Simulation summary

monoclinic HfO2 in P21/c, C on O's site next to interstitial H, charge +3, on the O site with 3 Hf at 2.04 to 2.14 Å by DFT (r2SCAN) -> Bader charge of one O atom 4.2 Å from the defect center -1.31 e, Bader charge of one O atom 4.4 Å from the defect center -1.32 e
hydroxylated monoclinic ZrO$_{2}$(-111) surface (4.5 bridging OH/nm²), O atom (bonded to C; one of 5 alike) of intact adsorbed Mo(CO)6, 0.75 nm⁻² coverage by r2SCAN on r2SCAN+rVV10 geometries -> Q$_{Bader}$ of O (ground state) -1.14 e, O Bader charge (core-hole state, incl. hole charge) -0.68 e, Bader electrons gained by the adsorbate upon core-hole creation (overestimates the charge transfer) 0.08, difference between the highest and lowest initial-state O 1s shifts of like atoms 0.10 eV
alpha-quartz SiO2 in P3221, S on O's site next to interstitial F, charge -1 by DFT (r2SCAN) -> Bader charge of one O atom 4.3 Å from the defect center -1.61 e, Bader charge of one Si atom 4.6 Å from the defect center 3.24 e, Bader charge of one O atom 4.8 Å from the defect center -1.62 e
rutile SnO2 in P42/mnm, N on O's site next to Sb on Sn's site, charge 0 by DFT (r2SCAN) -> O Bader charge (mean of 2 atoms, 3.2 Å from defect centre) -1.29 e, O Bader charge (mean of 2 atoms, 3.3 Å from defect centre) -1.29 e, O Bader charge (mean of 2 atoms, 3.9 Å from defect centre) -1.29 e, Bader charge of one Sn atom 4.1 Å from the defect center 2.57 e
zincite (ZnO), hafnium on the zinc site, q = +2 by DFT (r2SCAN) -> O Bader charge (mean of 4 atoms, 2.0 Å from defect centre) -1.29 e, Bader charge of one O atom 3.0 Å from the defect center -1.30 e, Zn Bader charge (mean of 9 atoms, 3.3 Å from defect centre) 1.28 e, Bader charge of one Zn atom 3.4 Å from the defect center 1.28 e
m-ZrO$_{2}$(010) with TiN(001) top and bottom electrodes and 5.5 additional O atoms per nm², O atom (bonded to 1 Al at 2.00 Å and 5 Ti at 2.23 to 2.38 Å; bonded to the added Al; in the electrode's outer plane) at Al on N's site (2.0 Å into the monoclinic ZrO2(010) from the electrode's outer plane) in a stack by DFT (r2SCAN) (remark: one small model of the interface; includes a wider rearrangement of the stack; atoms move off their sites) -> topological (Bader) charge of O in the ground state -1.50 e
beta-Ga$_{2}$O$_{3}$, nitrogen on the oxygen site neighboring carbon on the oxygen site, +3 charge state, on the oxygen site with 3 gallium neighbors between 1.84 and 1.94 Å by DFT (r2SCAN) -> Bader charge of one O atom 3.1 Å from the defect center -1.28 e, Bader charge of one O atom 3.4 Å from the defect center -1.30 e, Bader charge of one Ga atom 3.4 Å from the defect center 1.97 e, Bader charge of one O atom 3.5 Å from the defect center -1.29 e, Bader charge of one Ga atom 3.6 Å from the defect center 1.94 e, Bader charge of one O atom 3.6 Å from the defect center -1.29 e
corundum (Al$_{2}$O$_{3}$), fluorine on the oxygen site neighboring carbon on the aluminum site, q = +2 by DFT (r2SCAN) -> Bader charge of one O atom 2.5 Å from the defect center -1.67 e, Al Bader charge (mean of 2 atoms, 2.9 Å from defect centre) 2.51 e, Bader charge of one Al atom 3.3 Å from the defect center 2.50 e, O Bader charge (mean of 2 atoms, 3.5 Å from defect centre) -1.67 e, O Bader charge (mean of 3 atoms, 3.6 Å from defect centre) -1.67 e, Bader charge of one O atom 4.0 Å from the defect center -1.67 e